| Crystal | Symmetry | Theory | E_exf [meV Å⁻²] |
|---|---|---|---|
| YSiI | P3̄m1 | r²SCAN+rVV10 | 14.8 |